Task: estimate the DFT (r2SCAN) result for the (10-12) facet of NbTaN2 (#194).
Answer: work function 4.08 eV

Task: estimate the r2SCAN, from the optical spectrum result for Al2H (#136).
Answer: plasma energy of the free electrons 10.62 eV

Q: What does DFT (r2SCAN) give for BiYCs3Sb (#49)?
A: The density is 4.32 g/cm³, the energy above competing phases is 11 meV/atom and the cohesive energy is 2.62 eV/atom.

Task: estimate the DFT (r2SCAN) result for MgPtSn (P63mc).
Answer: mean ε2 of the transitions between bands from 800 to 2500 nm 19.6, mean absorption of a small sphere in water from 700 to 1350 nm 4.2 μm² per μm³ and mean absorption of a small sphere in water from 400 to 700 nm 24.1 μm² per μm³

Task: estimate the DFT (r2SCAN) result for Rh5FeMg4 (#123).
Answer: shear modulus 74 GPa and Young's modulus 189 GPa

Task: estimate the Boltzmann equation in r2SCAN, with La's mass set to 232 result for LaFe3IrSb12 (R-3) (temperature: 300, mass of: La, mass: 232.0).
Answer: mean lattice thermal conductivity at 300 K by the Boltzmann equation in r2SCAN, with one element's mass changed 2.77 W/(m K), lattice thermal conductivity in its best direction at 300 K by the Boltzmann equation in r2SCAN, with one element's mass changed 2.81 W/(m K), lattice thermal conductivity in its worst direction at 300 K by the Boltzmann equation in r2SCAN, with one element's mass changed 2.74 W/(m K), ratio of the best direction's lattice thermal conductivity to the worst's at 300 K by the Boltzmann equation in r2SCAN, with one element's mass changed 1.03, mean lattice thermal conductivity with one isotope of each element at 300 K by the Boltzmann equation in r2SCAN, with one element's mass changed 2.78 W/(m K) and mean width of the phonons, as a share of their frequency, at 300 K by the Boltzmann equation in r2SCAN, with one element's mass changed 0.86 %

Q: What does hybrid DFT (HSE06) give for NbLuO3 (#4)?
A: The calculated least direct gap is 2.23 eV and the calculated band gap with spin-orbit coupling is 2.18 eV.

Q: What does r2SCAN+D4 give for CdSb2Br2 (#166)?
A: The volume is 32.9 Å³/atom.

Q: What does Meep, on r2SCAN+rVV10 with the gap of HSE06 give for ScAgTe2 (#164)?
A: The wire-grid extinction ratio at 365 nm is 27.7 dB and the wire-grid transmittance at 365 nm is 66 %.

Q: What does r2SCAN, from the optical spectrum give for CuLi3S8 (#18)?
A: The plasma energy of the free electrons is 2.82 eV.

Q: What does DFT (r2SCAN) give for NiBiO3 (#14)?
A: The shear modulus is 61 GPa and the Young's modulus is 159 GPa.

Task: estimate the DFT (r2SCAN) result for Ti2ZrB6 (#191).
Answer: phonon-limited resistivity at 300 K 6.5 μΩ cm